Computed values

Calculations on Ni₃Sn₂Sb₂ in C2/m (+2% biaxial strain in (001), no Poisson relaxation) with r2SCAN meta-GGA yield a computed band-gap energy of 0.00 eV.